[r2SCAN with spin–orbit coupling] FeAsP in P21/c (remark: The undoped crystal's own electrons and holes change the coefficient by 10 μV/K or more up to 10¹⁹ per cm³ at 600 K and up to 10²⁰ at 900 K, and the second set's often at heavier doping and lower temperature too. Those values, of which some even have their sign reversed, hang on the gap, and on giving electrons and holes the same relaxation time. r2SCAN usually makes a gap too narrow): S (undoped, third-best conducting axis, 300 K) = 251 μV/K, S (undoped, third-best conducting axis, 600 K) = 152 μV/K, S (undoped, third-best conducting axis, 900 K) = 96 μV/K
[r2SCAN with spin–orbit coupling] Cs₂SiF₆ in Fm-3m, #225, electrons as charge carriers: maximum PF/τ at 300 K = 3.0 ×10¹⁰ W/(m K² s), maximum PF/τ at 600 K = 8.3 ×10¹⁰ W/(m K² s), maximum PF/τ at 900 K = 15 ×10¹⁰ W/(m K² s)
[r2SCAN meta-GGA] ZrSn2O6 in P-31m: distance to the convex hull = 99 meV/atom, cohesion energy = 5.64 eV/atom, ρ = 6.41 g/cm³, formation enthalpy with spin-orbit coupling = -2.389 eV/atom
[r2SCAN meta-GGA] K₃SbO₄ in P2/c, #13: calculated bandgap energy = 2.68 eV